When the (110) surface of MgGa5 (C2/m) (7.3 Å film) is calculated with HSE, the E_vac − E_F is 3.94 eV.

When a (11-20) film of VTi2WC4 (t ≈ 8 Å, outermost Ti atoms replaced with Nb) is calculated with HSE, the E_vac − E_F is 4.19 eV.

When the (001) surface of LuB12 (Fm-3m, cubic) (film 3.7 angstroms in thickness) is calculated with rev-vdW-DF2, the E_vac − E_F is 6.07 eV. When LuB12 (phase not stated) is measured, the work function is 4.3 eV (compact sample, effective value at 1900 K, thermionic emission).

We ran GGA-PBEsol on the (101) surface of Mo5W4Zr (P4/mmm, tetragonal) (film 12.4 angstroms in thickness) and found that its E_vac − E_F is 4.11 eV.

When the (010) surface of MoZrGe (Pnma, orthorhombic) (film 3.5 angstroms in thickness) is calculated with GGA-PBEsol, the E_vac − E_F is 3.89 eV.

When the (100) surface of Zn2CuAg (I-4m2, tetragonal) (film 3.7 angstroms in thickness) is calculated with r²SCAN, the E_vac − E_F is 4.23 eV.

When the (110) surface of AuPtCa2 (P4/mmm, tetragonal) (film 12.4 angstroms in thickness) is calculated with r2SCAN+SOC, the E_vac − E_F is 2.93 eV.

We ran r2SCAN+D3(BJ) on the (100) surface of Zr4N3 (I4/mmm, tetragonal) (film 6.8 angstroms in thickness) and found that its E_vac − E_F is 2.62 eV.

We ran r2SCAN+SOC on the (11-20) surface of AuYSi (P-6m2, hexagonal) (film 10.7 angstroms in thickness) and found that its E_vac − E_F is 4.16 eV.

We ran GGA-PBEsol on a (10-11) film of BaFe2H6 (about 9 Å thick (on the ordered crystal's own axes), with F for the outermost H) and found that its E_vac − E_F is 4.25 eV.

We ran LDA on the (110) surface of Pt5Fe (P4/mmm, tetragonal) (film 7.7 angstroms in thickness) and found that its E_vac − E_F is 5.66 eV.

When the (111) surface of Ni6Y2B (Fm-3m, cubic) (film 17.8 angstroms in thickness) is calculated with LDA, the E_vac − E_F is 3.99 eV.

We ran HSE12s+SOC on the (110) surface of PdMoV2 (P4/mmm, tetragonal) (film 8.7 angstroms in thickness) and found that its E_vac − E_F is 4.38 eV.

When the (110) surface of Zn4AuPd3 (P4/mmm, tetragonal) (film 4.1 angstroms in thickness) is calculated with r²SCAN (remark: doubtful), the E_vac − E_F is 4.59 eV.

When a (110) film of MgCa2Ba (film thickness ~12 Å, plane indexed on the ordered lattice) is calculated with MS0, the E_vac − E_F is 2.60 eV.

When the (110) surface of CuRhHf4 (P4/mmm, tetragonal) (film 9.0 angstroms in thickness) is calculated with BEEF-vdW, the E_vac − E_F is 4.09 eV.

When the (101) surface of Al3CoRu2 (P4/mmm, tetragonal) (film 11.1 angstroms in thickness) is calculated with GGA-PBEsol, the E_vac − E_F is 4.19 eV.

We ran HSE on the (100) surface of Ir8Mo (I4/mmm, tetragonal) (film 8.1 angstroms in thickness) and found that its E_vac − E_F is 4.63 eV.

We ran HSE on the (010) surface of GeSiCSn (Pmm2, orthorhombic) (film 5.6 angstroms in thickness) and found that its E_vac − E_F is 4.64 eV.

We ran r²SCAN on the (110) surface of Pd3CrTi4 (P4/mmm, tetragonal) (film 6.2 angstroms in thickness) (remark: doubtful) and found that its E_vac − E_F is 4.05 eV.

We ran GGA-PBEsol on the (010) surface of Nb3AsP2 (Fdd2, orthorhombic) (film 10.7 angstroms in thickness) and found that its E_vac − E_F is 3.98 eV.

We ran HSE on the (0001) surface of CuAg4 (R-3m, rhombohedral) (film 11.4 angstroms in thickness) and found that its E_vac − E_F is 4.42 eV.

When the (001) surface of Zn2Fe (Cmcm, orthorhombic) (film 6.3 angstroms in thickness) is calculated with HSE, the E_vac − E_F is 4.52 eV.

When a (10-11) film of Au3Ba4 (roughly 9 angstroms thick) is calculated with GGA-PBEsol, the E_vac − E_F is 2.44 eV.

We ran r²SCAN on the (110) surface of BaSrIn (F-43m) (11.5 Å film) and found that its E_vac − E_F is 2.70 eV.

We ran r²SCAN on the (001) surface of GaRh6Sc5 (Immm, orthorhombic) (film 20.0 angstroms in thickness) and found that its E_vac − E_F is 4.04 eV.

We ran GGA-PBEsol on a (001) film of CrPd4 (about 8 Å thick, with Mo for the outermost Cr) and found that its E_vac − E_F is 5.01 eV.

We ran GGA-PBEsol on the (10-10) surface of WB4 (P63/mmc, hexagonal) (film 10.2 angstroms in thickness) and found that its E_vac − E_F is 5.42 eV.

We ran GGA-PBEsol on the (010) surface of WRb2F4Cl2 (C2/m, monoclinic) (film 6.2 angstroms in thickness) and found that its E_vac − E_F is 2.42 eV.

When the (001) surface of Nb9Ta2 (C2/m, monoclinic) (film 12.4 angstroms in thickness) is calculated with r²SCAN, the E_vac − E_F is 3.85 eV.

When the (010) surface of La6C2N (C2/m, monoclinic) (film 5.5 angstroms in thickness) is calculated with MVS, the E_vac − E_F is 2.59 eV.

When the (100) surface of ordered CdS0.5Se0.5 (Pmmn, orthorhombic) (film 5.8 angstroms in thickness) is calculated with rMS-RPBEl, the E_vac − E_F is 4.78 eV.